DFT results

* LaBi3Te6 in P2_1/m: r²SCAN+rVV10 bulk over shear modulus 2.39, longitudinal sound speed 2.68 km/s, transverse sound speed 1.39 km/s, mean sound speed 1.55 km/s, Debye temperature 141 K, minimum lattice thermal conductivity 0.28 W/(m K)
* Ti5NbBi2 in P-4m2: r2SCAN (remark: metallic, and in good metals electrons carry most of the heat) bulk over shear modulus 2.26, longitudinal sound speed 4.71 km/s, transverse sound speed 2.49 km/s, mean sound speed 2.78 km/s, Debye temperature 311 K, minimum lattice thermal conductivity 0.76 W/(m K)
* La10Ge4N3 in I4/mmm: r2SCAN (remark: metallic, and in good metals electrons carry most of the heat) bulk over shear modulus 1.95, longitudinal sound speed 4.26 km/s, transverse sound speed 2.35 km/s, mean sound speed 2.62 km/s, Debye temperature 263 K, minimum lattice thermal conductivity 0.56 W/(m K)
* LaRu2As2 in P4/nmm: r2SCAN (remark: metallic, and in good metals electrons carry most of the heat) bulk over shear modulus 2.80, longitudinal sound speed 5.06 km/s, transverse sound speed 2.49 km/s, mean sound speed 2.80 km/s, Debye temperature 315 K, minimum lattice thermal conductivity 0.80 W/(m K)